Calculated properties

- Sc-site W at the Σ11 (113) symmetric grain boundary ([1-10] tilt axis) of L12-type Al$_3$Sc, solute coverage of one atom per 1.11 nm²: DFT-r2SCAN (remark: not checked against measurements) impurity segregation energy at the most favourable site with respect to a substitutional lattice site in bulk Al$_3$Sc (negative = exothermic) -0.88 eV
- Cl substituting for Sc at the metastable form of the coincidence interface of Al$_3$Sc(111) with N-terminated wurtzite AlN(000-1), interfacial solute density of one atom per 1.16 nm², 4:13 surface cells in coincidence at 13.9°, AlN side strained by 3.2% and 3.2%: DFT-r2SCAN (remark: not checked against measurements; an idealized interface, with no sites tried inside the AlN; the clean interface may be only metastable; the solute relaxes over 1 Å off that site) impurity segregation energy at the most favourable site with respect to a substitutional lattice site in bulk Al$_3$Sc (negative = exothermic) -3.82 eV
- substitutional Mn on the Sc sublattice at the Al$_3$Sc(111)/Si-terminated 3C-SiC(111) coincidence interface, interfacial solute density of one atom per 1.16 nm², 4:13 surface cells in coincidence at 13.9°, SiC side strained by 4.1% and 4.1%: RPBE (remark: not checked against measurements; an idealized interface, with no sites tried inside the SiC) impurity segregation energy at the most favourable site with respect to a substitutional lattice site in bulk Al$_3$Sc (negative = exothermic) -1.36 eV